With transition-state theory on optB88-vdW//r2SCAN+rVV10, we obtain for the reaction Ru(cymene)(chd) → Ru(cymene)* + chd (Ru(cymene)(chd) = (1,3-cyclohexadiene)(p-cymene)ruthenium) on SiOCH, modeled as methylated amorphous SiO2 with 2.8 Si-CH3 and 1.4 OH per nm² (at a gas pressure of 10 Pa, in a 1.45 nm² simulation cell) (remark: r2SCAN+rVV10 missed its lab check on sticking probabilities; a higher saddle may lie on the way; a lower path may exist; an upper limit; one patch of a glass that a learned potential made; the slab may have a lower form; with estimated vibrations) a log10 of the net rate per site in s⁻¹ at 150 °C, ignoring competing reactions of -31.1, a log10 of the net rate per site in s⁻¹ at 250 °C, ignoring competing reactions of -25.6, a log10 of the net rate per site in s⁻¹ at 350 °C, ignoring competing reactions of -21.9 and a log10 of the net rate per site in s⁻¹ at 450 °C, ignoring competing reactions of -19.3. With transition-state theory on optB88-vdW//r2SCAN+rVV10, we obtain for the reaction SiMe3(OMe) → SiMe3* + OMe* (SiMe3(OMe) = methoxytrimethylsilane) on amorphous Al2O3 with 7.2 OH per nm² (1.11 nm² cell, gas at 10 Pa) (remark: r2SCAN+rVV10 missed its lab check on sticking probabilities; one patch of a glass that a learned potential made; the product can fall back, so it assumes a further step that takes 1 s; the product is barely a minimum; the slab has a lower form; with estimated vibrations) a log10 of the net rate per site in s⁻¹ at 150 °C, ignoring competing reactions of -13.9, a log10 of the net rate per site in s⁻¹ at 250 °C, ignoring competing reactions of -14.2, a log10 of the net rate per site in s⁻¹ at 350 °C, ignoring competing reactions of -14.3 and a log10 of the net rate per site in s⁻¹ at 450 °C, ignoring competing reactions of -14.4.